Computed values

r2SCAN predicts that amorphous Ge24Se65S11 (remark: a learned potential made the glass) has a static dielectric constant of 7.596.

r²SCAN+rVV10 gives As0.11Te0.28Se0.61 glass (remark: a learned potential made the glass) a static dielectric constant of 22.6.

r2SCAN gives Ti0.6Ta0.31Ba0.09O2.065 glass (remark: a learned potential made the glass) a static dielectric constant of 23.716.

r2SCAN predicts that Zr0.72Hf0.14Al0.07Ba0.07O1.895 glass (remark: a learned potential made the glass) has a static dielectric constant of 21.729.

r2SCAN gives amorphous Ti65Hf25Y10 oxide (remark: a learned potential made the glass) a static dielectric constant of 25.431.

r2SCAN predicts that Si0.67La0.27Ba0.06O1.805 glass (remark: a learned potential made the glass) has a static dielectric constant of 9.838.

r2SCAN gives In0.13Se0.87 glass (remark: a learned potential made the glass) a static dielectric constant of 12.423.

r2SCAN gives Ge0.27As0.43Te0.3 glass (remark: a learned potential made the glass) a static dielectric constant of 18.781.

r2SCAN predicts that Ta0.66Zr0.22Si0.12O2.33 glass (remark: a learned potential made the glass) has a static dielectric constant of 16.745.

r2SCAN predicts that Al0.85Sc0.09Zr0.06O1.53 glass (remark: a learned potential made the glass) has a static dielectric constant of 9.925.

r2SCAN gives Zn0.79Mg0.21O glass (remark: a learned potential made the glass) a static dielectric constant of 11.127.

r2SCAN gives Hf0.53Ta0.3Ti0.17O2.15 glass (remark: a learned potential made the glass) a static dielectric constant of 21.332.

r2SCAN gives amorphous Si44H33N23 at 2.154 g/cm³ (remark: a learned potential made the glass) a static dielectric constant of 9.049.

r²SCAN+rVV10 predicts that Sb0.24Te0.26Se0.22S0.28 glass (remark: a learned potential made the glass) has a static dielectric constant of 33.9.

r2SCAN gives Zr0.69Y0.31O1.845 glass (remark: a learned potential made the glass) a static dielectric constant of 22.653.

r2SCAN predicts that Hf0.52Si0.33La0.15O1.925 glass (remark: a learned potential made the glass) has a static dielectric constant of 14.430.

r2SCAN gives AlHfSiOxNy glass (Al:Hf:Si = 58:25:17, O:N = 81:19) (remark: a learned potential made the glass) a static dielectric constant of 11.109.

r2SCAN predicts that amorphous Si60Na22Sr11Y7 oxide (remark: a learned potential made the glass) has a static dielectric constant of 6.871.

r2SCAN gives Al0.63Hf0.37O1.685 glass (remark: a learned potential made the glass) a static dielectric constant of 11.501.

r2SCAN predicts that amorphous Ta80Nb20 oxide (remark: a learned potential made the glass) has a static dielectric constant of 20.423.

r2SCAN predicts that In0.68Ga0.32Ox glass (remark: a learned potential made the glass) has a static dielectric constant of 15.800.

r2SCAN gives amorphous Hf58Sr29Al7Zr6 oxide (remark: a learned potential made the glass) a static dielectric constant of 15.654.

r2SCAN predicts that Zn0.76Sn0.18Ga0.06O1.21 glass (remark: a learned potential made the glass) has a static dielectric constant of 13.148.

r2SCAN predicts that Hf0.81La0.13Si0.06O1.935 glass (remark: a learned potential made the glass) has a static dielectric constant of 18.259.

r2SCAN gives Al0.58B0.28P0.14O1.64 glass (remark: a learned potential made the glass) a static dielectric constant of 5.464.

r2SCAN predicts that Si0.82B0.18O1.91 glass (remark: a learned potential made the glass) has a static dielectric constant of 3.734.

r2SCAN predicts that B-H-N-C glass (24 at.% H, 22 at.% N and 11 at.% C, balance B, 2.698 g/cm3) (remark: a learned potential made the glass) has a static dielectric constant of 9.345.

r2SCAN gives LaAlHfOxNy glass (La:Al:Hf = 39:35:26, O:N = 50:50) (remark: a learned potential made the glass) a static dielectric constant of 21.105.

r2SCAN predicts that Ta0.63La0.37O2.13 glass (remark: a learned potential made the glass) has a static dielectric constant of 22.340.

r2SCAN predicts that Ti0.39Nb0.25Ge0.18La0.18O2.035 glass (remark: a learned potential made the glass) has a static dielectric constant of 21.992.

r2SCAN gives amorphous Si95Y5 oxynitride with 70% N (remark: a learned potential made the glass) a static dielectric constant of 8.229.

r2SCAN predicts that amorphous Ti54Zr33Ta13 oxide (remark: a learned potential made the glass) has a static dielectric constant of 26.012.